{"formula": "tetragonal Ag1 Cu1 W1", "sg": "I4mm", "xc": "EAM (force field)", "elastic stiffness c44 [GPa]": 65.73, "Hill-averaged Poisson ratio": 0.355, "speed of sound (longitudinal, polycrystalline) [km s⁻¹]": 3.754, "vt (polycrystal) [km s⁻¹]": 1.780, "elastic Debye temperature θD [K]": 237.7}
{"formula": "trigonal Ag1 Co1", "sg": "P-3m1", "xc": "EAM (force field)", "elastic stiffness c44 [GPa]": 39.35, "Hill-averaged Poisson ratio": 0.352}
{"formula": "tetragonal Ag4 Mg5 Zn1", "sg": "P4/mmm", "xc": "PET-OMat-S (machine-learned potential)", "elastic stiffness c44 [GPa]": 47.05, "Hill-averaged Poisson ratio": 0.304, "speed of sound (longitudinal, polycrystalline) [km s⁻¹]": 4.137, "vt (polycrystal) [km s⁻¹]": 2.194, "elastic Debye temperature θD [K]": 276.5}
{"formula": "hexagonal Ta3 Te4", "sg": "P63/m", "xc": "MACE-MPA-0 (machine-learned potential)", "elastic stiffness c44 [GPa]": 51.68, "Hill-averaged Poisson ratio": 0.258, "speed of sound (longitudinal, polycrystalline) [km s⁻¹]": 3.272, "vt (polycrystal) [km s⁻¹]": 1.869, "elastic Debye temperature θD [K]": 209.2}
{"formula": "tetragonal Mo1 Pt4", "sg": "I4/mmm", "xc": "EAM (force field)", "elastic stiffness c44 [GPa]": 69.45, "Hill-averaged Poisson ratio": 0.398}
{"formula": "rhombohedral Ni9 W4", "sg": "R-3m", "xc": "MEAM (force field)", "remark": "doubtful: it relaxed to a cell whose proportions differ from the given one's by over 8%", "elastic stiffness c44 [GPa]": 241.4, "Hill-averaged Poisson ratio": -0.121, "speed of sound (longitudinal, polycrystalline) [km s⁻¹]": 7.874, "vt (polycrystal) [km s⁻¹]": 5.861, "elastic Debye temperature θD [K]": 810.1}
{"formula": "rhombohedral Ag2 Al7 Y3", "sg": "R-3m", "xc": "MACE-MPA-0 (machine-learned potential)", "elastic stiffness c44 [GPa]": 44.27, "Hill-averaged Poisson ratio": 0.259}
{"formula": "Sn5STe4", "sg": "R-3m", "xc": "GGA-PBEsol", "elastic stiffness c44 [GPa]": 50.00, "Hill-averaged Poisson ratio": 0.251, "speed of sound (longitudinal, polycrystalline) [km s⁻¹]": 3.712, "vt (polycrystal) [km s⁻¹]": 2.140, "elastic Debye temperature θD [K]": 229.2}
{"formula": "YHf4Ru5", "sg": "P4/mmm", "xc": "PET-OMAD-S (machine-learned potential)", "elastic stiffness c44 [GPa]": 65.03, "Hill-averaged Poisson ratio": 0.289, "speed of sound (longitudinal, polycrystalline) [km s⁻¹]": 4.740, "vt (polycrystal) [km s⁻¹]": 2.580, "elastic Debye temperature θD [K]": 333.8}
{"formula": "hexagonal Ag3 In3 Zn1", "sg": "P63/mmc", "xc": "PET-OMAD-S (machine-learned potential)", "remark": "doubtful: the cell is unstable against strain in DFT", "elastic stiffness c44 [GPa]": 13.21, "Hill-averaged Poisson ratio": 0.438, "speed of sound (longitudinal, polycrystalline) [km s⁻¹]": 3.025, "vt (polycrystal) [km s⁻¹]": 1.006, "elastic Debye temperature θD [K]": 126.2}
{"formula": "tetragonal Ge2 Mg1 Sc2", "sg": "P4/mbm", "xc": "PET-OMat-S (machine-learned potential)", "elastic stiffness c44 [GPa]": 71.79, "Hill-averaged Poisson ratio": 0.231, "speed of sound (longitudinal, polycrystalline) [km s⁻¹]": 5.929, "vt (polycrystal) [km s⁻¹]": 3.505, "elastic Debye temperature θD [K]": 429.3}
{"formula": "hexagonal Co1 Cu2", "sg": "P-6m2", "xc": "PET-OMat-S (machine-learned potential)", "elastic stiffness c44 [GPa]": 44.31, "Hill-averaged Poisson ratio": 0.335, "speed of sound (longitudinal, polycrystalline) [km s⁻¹]": 5.129, "vt (polycrystal) [km s⁻¹]": 2.557, "elastic Debye temperature θD [K]": 378.5}
{"formula": "FeCo2Pt", "sg": "P4mm", "xc": "PET-OMat-S (machine-learned potential)", "elastic stiffness c44 [GPa]": 100.5, "Hill-averaged Poisson ratio": 0.321, "speed of sound (longitudinal, polycrystalline) [km s⁻¹]": 4.773, "vt (polycrystal) [km s⁻¹]": 2.450, "elastic Debye temperature θD [K]": 352.5}
{"formula": "tetragonal Al1 Pd3", "sg": "P4/mbm", "xc": "PET-OMat-S (machine-learned potential)", "elastic stiffness c44 [GPa]": 65.87, "maximum zone-centre phonon frequency ω_max of the modelled cell [1/cm]": 291.9, "Hill-averaged Poisson ratio": 0.347, "speed of sound (longitudinal, polycrystalline) [km s⁻¹]": 4.873, "vt (polycrystal) [km s⁻¹]": 2.360, "elastic Debye temperature θD [K]": 320.9}
{"formula": "tetragonal Cl4 I1 Rb5", "sg": "I4/mmm", "xc": "PET-OMat-S (machine-learned potential)", "elastic stiffness c44 [GPa]": 4.42, "Hill-averaged Poisson ratio": 0.271, "speed of sound (longitudinal, polycrystalline) [km s⁻¹]": 2.739, "vt (polycrystal) [km s⁻¹]": 1.536, "elastic Debye temperature θD [K]": 147.4}
{"formula": "Ga2SiSe", "sg": "I-42d", "xc": "PET-OMat-S (machine-learned potential)", "elastic stiffness c44 [GPa]": 43.63, "maximum zone-centre phonon frequency ω_max of the modelled cell [1/cm]": 392.0, "Hill-averaged Poisson ratio": 0.241, "speed of sound (longitudinal, polycrystalline) [km s⁻¹]": 4.873, "vt (polycrystal) [km s⁻¹]": 2.848, "elastic Debye temperature θD [K]": 326.0}